Simulation summary

According to BEEF-vdW, Zn substituting for Pd in TiPdAu6 in C2/m (1 in 4) (remark: doubtful: it includes the strain energy of another functional's geometry) has a ΔE$_{sub}$ of -0.11 eV.
According to BEEF-vdW, a substitutional antimony impurity at the copper site (Sb$_\text{Cu}$) in Sr$_2$CuO$_3$ in No. 71 (site fraction 1/5) (remark: doubtful: it includes the strain energy of another functional's geometry) has a ΔE$_{sub}$ of -0.12 eV.
At the hybrid DFT (HSE06) level, a substitutional tin impurity at the aluminum site (Sn$_\text{Al}$) (3-fold site) in YAl$_3$C$_3$ in No. 194 (site fraction 1/18) (remark: doubtful: it includes the strain energy of another functional's geometry) shows a ΔE$_{sub}$ of 3.04 eV.
According to r²SCAN+rVV10, a substitutional zinc impurity at the gallium site (Zn$_\text{Ga}$) in Zr$_4$GaGe$_7$ in No. 5 (site fraction 1/4) has a ΔE$_{sub}$ of 0.43 eV.